Calculated properties

| Crystal | Case | Functional | Remark | log D (base 10, D in cm²/s) at 100 °C with E_F pinned at the CBM and trapping in the 0 charge state | log D (base 10, D in cm²/s) at 200 °C with E_F pinned at the CBM and trapping in the 0 charge state | log D (base 10, D in cm²/s) at 300 °C with E_F pinned at the CBM and trapping in the 0 charge state | log D (base 10, D in cm²/s) at 400 °C with E_F pinned at the CBM and trapping in the 0 charge state |
|---|---|---|---|---|---|---|---|
| O vacancy in a-InGaZnO4 (quench rate 270 K/ps) | N = 168 atoms, sample 4 | DD-PBE0 + transition-state theory with r2SCAN prefactors | a learned potential made the glass; not checked against measurements; corrected for the glass's own relaxation | -26.1 | -20.9 | -17.6 | -15.2 |